Computed values

crystal & case & theory & remark & energetically favored charge state with E$_{F}$ at the VBM of silicon [e] & thermodynamically stable charge state for E$_{F}$ at the Si CBM [e] \\
\hline
interstitial H near the interface of SiO2 on Si(111) & 0.8 Å into the amorphous SiO2 from interface 2, bonded to 1 O at charge +1, bonded to 1 Si at charge -1 & HISS & one site in one model; shallow levels aren't counted; its rebonding leaves an atom further out short of a bond & 1 & -1 \\